Computed values

* ZrP2O6F2 (P-3m1): mBJ (remark: doubtful) hole effective mass (harmonic mean over directions) 2.946 m0
* C12H16NiO2S8 (P-1), at 4 GPa: OFR2 hole effective mass (harmonic mean over directions) 1.290 m0
* C14H6Mn2O6 (P-1), at 3 GPa: HSE06+D3 (remark: doubtful) hole effective mass (harmonic mean over directions) 7.242 m0
* C<sub>3</sub>H<sub>20</sub>N<sub>4</sub>O<sub>10</sub> (Fmm2), at 4 gigapascals: r2SCAN+D3(BJ) (remark: doubtful) hole effective mass (harmonic mean over directions) 4.916 m0
* Li<sub>2</sub>MnSiSe<sub>4</sub> (I-4): PBEsol hole effective mass (harmonic mean over directions) 1.402 m0, largest on-site spin moment 4.048 μ_B
* tetragonal tungsten bronze K<sub>2</sub>LaNb<sub>5</sub>O<sub>15</sub> (P4/mbm): PBEsol hole effective mass (harmonic mean over directions) 2.180 m0
* double perovskite Ba<sub>2</sub>YSbO<sub>6</sub> (Fm-3m): mBJ (remark: doubtful) hole effective mass (harmonic mean over directions) 1.633 m0
* 21R-SiC (R3m), sheared by +2.25% between the [1-100] and [0001] axes: GFN1-xTB (tight binding) hole effective mass (harmonic mean over directions) 0.986 m0, total energy per atom referenced to zero strain 2.090 meV per atom, shear stress component 2.637 GPa; vs experiment: unstrained SiC (6H, P63mc): hole mass 1 m_e (single overall value)
* NaBrF (I4/mmm), in the NaClF lattice: SCAN hole effective mass (harmonic mean over directions) 1.000 m0
* C<sub>2</sub>CdN<sub>2</sub>Se<sub>2</sub> (P2<sub>1</sub>/c): HSE06+D3(BJ) hole effective mass (harmonic mean over directions) 1.172 m0
* AlGa3N4 (Amm2): TASK hole effective mass (harmonic mean over directions) 0.752 m0
* Sb4Ta2O11 (P-1): AK13 hole effective mass (harmonic mean over directions) 2.783 m0
* orthorhombic MgSiN<sub>2</sub> (Pna2<sub>1</sub>): r²SCAN hole effective mass (harmonic mean over directions) 1.405 m0, median of the energy distribution of optical transitions 9.880 eV
* SiH<sub>4</sub> (I-43m), under biaxial strain of -2.4% in the (111) plane, other dimensions fixed: optPBE-vdW (remark: doubtful) hole effective mass (harmonic mean over directions) 1.425 m0
* CaPb3Ge2O8 (C2), -1% uniaxial strain along [010]: PBEsol (remark: doubtful) hole effective mass (harmonic mean over directions) 1.336 m0
* C<sub>4</sub>H<sub>6</sub>AuF<sub>6</sub>N<sub>2</sub>P (Pa-3), uniaxial [110] strain of +2%, laterally clamped: rVV10 (remark: doubtful: the cells may differ in a second way, such as a distortion that only some of them made, so their differences needn't come from the stated change) hole effective mass (harmonic mean over directions) 7.274 m0, total energy per atom referenced to zero strain -0.031 meV per atom
* Ge4SSe2Te (Pm): TASK hole effective mass (harmonic mean over directions) 0.320 m0
* CH4N2Se (P21212), at 1 GPa: r2SCAN+D3(BJ) (remark: doubtful) hole effective mass (harmonic mean over directions) 1.085 m0
* Ge<sub>3</sub>Si<sub>3</sub>N<sub>8</sub> (C2): GLLB-SC (remark: doubtful) hole effective mass (harmonic mean over directions) 1.551 m0
* La<sub>2</sub>YIn<sub>3</sub>S<sub>6</sub> (C2/m): PBEsol hole effective mass (harmonic mean over directions) 0.324 m0, Hill shear modulus 22.15 GPa, VRH-averaged elastic modulus E 57.02 GPa, isotropic Poisson ratio (VRH) 0.287, aggregate compressional wave velocity V<sub>P</sub> 3.968 km/s
* Na<sub>2</sub>ThSb<sub>2</sub> (P-3m1): HSE06 (remark: doubtful) hole effective mass (harmonic mean over directions) 0.320 m0
* C20H10N2 (P-1), at 6 GPa: LDA (remark: doubtful) hole effective mass (harmonic mean over directions) 2.120 m0
* Sn<sub>3</sub>Br<sub>4</sub>I<sub>2</sub> (P-3m1): r2SCAN+rVV10 (remark: doubtful) hole effective mass (harmonic mean over directions) 1.425 m0
* C<sub>38</sub>H<sub>40</sub>Cl<sub>6</sub>N<sub>6</sub>O<sub>2</sub>S<sub>2</sub> (P-1), at 1 gigapascals: r2SCAN+D3(BJ) hole effective mass (harmonic mean over directions) 0.851 m0